First-principles data

An O atom (bonded to 3 Si at 1.82 to 1.86 Å; 4.2 Å from the defect's centre; 1.0 Å into the amorphous SiO2 from the interface at the Si face (0001) of 4H-SiC) at an O vacancy (charge +2; 3.0 Å into the amorphous SiO2 from the interface at the Si face (0001) of 4H-SiC) in a stack of N-incorporated SiO2 on the polar surfaces of 4H-SiC was studied in PBEsol ΔSCF on HSE06 geometries (remark: atoms' shifts narrowly missed their lab check; one small model of the interface), where its final-state contribution to the O 1s core-level shift relative to the mean line inside defect-free amorphous SiO2 equals -1.22 eV.

The reaction O-H* + ZnEt2 → O-ZnEt* + C2H6 (first ligand exchange) on hydroxylated wurtzite ZnO(0001), with 5.6 bridging OH per nm² (1.08 nm² cell) was studied in rev-vdW-DF2//r2SCAN+rVV10 (remark: not checked against measurements; the polar slab has an unscreened field), where its energy of adsorption before reaction, with negative values for bound states equals -0.96 eV, its reaction energy at the most stable site found, from separated reactants to separated products equals -1.33 eV and its pre-desorption reaction energy, from separated reactants to adsorbed products equals -1.63 eV.

Within RPBE at r2SCAN's lattice, Au on Si's site next to interstitial O in diamond cubic Si (Fd-3m) (charge 0, Cs symmetry, local vibrational mode: the 2nd highest of 2, mostly of atoms other than the defect's O) is found to have an ω_harm (64-site cell, 1 k-point) of 571 cm^-1.

Within LC-ωPBE-D3(BJ)/SMD//B3LYP-D4, the aqueous cleavage of the Si-O bond of Si(OSiH3)2(OH)-OH (a cluster model of SiO2) by HF (3 further explicit waters, etchant at 1 mol/L, associative path) (remark: this method missed its lab check) is found to have a ΔG(separated reactants → product complex) at 25 °C of 6.7 kJ/mol.

Within one-shot HSE06 on r2SCAN+rVV10 orbitals and geometries, a free-standing (111) film of 3 cation layers cut from polar orthorhombic (Pca21) HfO2 (polar axis c, with 4 H2O taken up on each face and 1 × (H⁺ taken off on the positive face and H⁺ added on the negative face) per 45 Å² cell) (remark: this method missed its lab check; some molecules are loosely bound and turn easily; sensitive to the arrangement of H; the k-mesh can miss a band edge) is found to have a bulk-referenced ionization potential of the positively polarized surface of 6.94 eV and an ionisation energy from the bulk band edge (polarisation's negative face) of 6.07 eV.

The reaction [C2H5O]* + Mo(cht)(CO)3 → [C2H5O]Mo(cht)(CO)2* + CO (Mo(cht)(CO)3 = tricarbonyl(cycloheptatriene)molybdenum) at a full inhibitor layer of ethanol (bound by EtOH → C2H5O* + ½ H2; 5.9 per nm²), less one molecule per cell, on bare Mo(110) (1.54 nm² cell) was studied in r2SCAN+rVV10 (remark: not checked against measurements; the reference layer relaxed to a lower form; the separated products may be too high), where its net reaction energy with reactants and products at infinite separation equals 0.83 eV.

Within ωB97X-D3(BJ), gaseous Pt(CO)2(NCMe)⁺ (doublet, cation of: (acetonitrile)dicarbonylplatinum) is found to have a zero-point energy of 1.719 eV.

An O atom (bonded to 2 In, 1 Ga and 1 Zn; 3.10 Å from the defect) at an O vacancy holding one H (charge -1; as H on metal; the missing O was bonded to 1 Ga and 2 Zn; nearest metals In at 1.6 Å, In at 1.8 Å, Zn at 1.9 Å, Zn at 3.5 Å and In at 3.6 Å) in non-crystalline In–Ga–Zn oxide with [In]:[Ga]:[Zn] = 5:1:3 was studied in DFT-r2SCAN (remark: such values missed their lab check; a learned potential made the glass; it may ionize in a larger cell; metals trap two of the electrons, and in HSE06 such forms are almost never as stable as charge +1), where its nuclear quadrupole coupling constant C_Q of ¹⁷O equals 1.95 MHz and its electric field gradient asymmetry parameter equals 0.50.

Within scalar-relativistic MP2, the gallium–bromine neutral-atom pair in isolation (lowest-energy electronic solution found, vs. two non-interacting atoms) (remark: not checked against measurements) is found to have a pair potential V(r) at r = 0.35 Å of 4752.1 eV, a pair potential V(r) at r = 0.4 Å of 3305.9 eV, a pair potential V(r) at r = 0.45 Å of 2375.8 eV, a pair potential V(r) at r = 0.5 Å of 1729.6 eV, a pair potential V(r) at r = 0.6 Å of 977.8 eV and a pair potential V(r) at r = 0.7 Å of 556.7 eV.

Within HSE06-D3(BJ)//r2SCAN+rVV10, an inhibitor layer of aniline (bound by aniline + OH* → C6H6N* + H2O) on amorphous Al2O3 with 7.2 OH per nm² (1.11 nm² cell) (remark: r2SCAN+rVV10 missed its lab check on layers' densities and losses; one patch of a glass that a learned potential made; the full layer is unfavourable at 200 °C and 100 Pa; the slab has a lower form) is found to have a number of molecules per unit area at saturation (until sites run out or further molecules gain over 0.6 eV less than the first) of 4.5 molecules per nm².

Reacted hexafluoroacetylacetone (enol) (split into C5HF6O2 (with no bond to the surface) and H (on N)) on amorphous Si3N4 (NH2: 4.3 nm⁻², NH: 4.3 nm⁻²) (adsorbed at an areal density of 0.86/nm²) was studied in r2SCAN on r2SCAN+rVV10 geometries (remark: one small patch, and a learned potential made the glass; the surface is metastable, as it has a lower form; other products may be lower), where its change in vacuum level on adsorption (after minus before) equals 1.19 eV.

Within rev-vdW-DF2, SiBr3N(CH3)2 adsorbed on the Si-terminated (10-11) surface of hexagonal MoSi2 (remark: this method missed its lab check on binding energies) is found to have a Gibbs free energy change on adsorption (harmonic) at 200 °C and 10 Pa of 0.69 eV, a Gibbs free energy change on adsorption (harmonic) at 300 °C and 10 Pa of 0.97 eV and a Gibbs free energy change on adsorption (harmonic) at 400 °C and 10 Pa of 1.25 eV.

Within optB88-vdW//r2SCAN+rVV10, bis(acetylacetonato)dicarbonylruthenium adsorbed on a full inhibitor layer of bis(dimethylamino)dimethylsilane (bound by SiMe2(NMe2)2 + H* → SiC4H12N* + C2H7N; 2.1 per nm²), less one molecule per cell, on amorphous SiO2 with 4.1 OH per nm² (1.45 nm² cell) (remark: not checked against measurements; one patch of a glass that a learned potential made; the reference layer relaxed to a lower form; the slab has a lower form) is found to have a non-dissociative adsorption energy (negative if bound) of -1.54 eV.

Within B2GP-PLYP-D3(BJ)//ωB97X-D3(BJ), the polar dissociation of an isolated WF3Cl2 molecule to WF2Cl2⁺ and F⁻ by electron impact (remark: not checked against measurements) is found to have a minimum energy thermochemically required for the reaction at 0 K of 9.60 eV.

Within r2SCAN+rVV10, an anatase cell of 8 TiO2 units in which aluminum replaces 4 of the titanium atoms and 2 oxygen atoms are missing (most stable arrangement identified, cell fully relaxed at 0 GPa) (remark: this method missed its lab check; the rutile cell is probably only metastable; the anatase cell is probably only metastable; the anatase cell is partly reconstructed; these methods wrongly put other TiO2 phases below rutile) is found to have a total energy with respect to the rutile phase of -222.1 meV per formula unit.

Within r2SCAN+rVV10, a Ruddlesden-Popper Sr3Ti2O7 supercell (2 f.u.) in which Ca replaces 1 of the Sr atoms (P1 space group, no applied stress) (remark: not checked against measurements) is found to have a greatest distance of any O atom from its ideal site of 0.23 Å.